* Br1 Cs1 O3 in #160: r2SCAN, for one domain at 0 K absolute value of the piezoelectric charge constant d$_{33}$ along the c axis 10.3 pC/N
* Cd1 I2 O6 in #4: PBEsol, for one domain at 0 K absolute value of the piezoelectric charge constant d$_{33}$ along the c axis 0.0 pC/N